Computed values

HSE06 run on SnInPd (#216) (remark: without LO-TO splitting) finished: top zone-centre optical mode = 146 cm^-1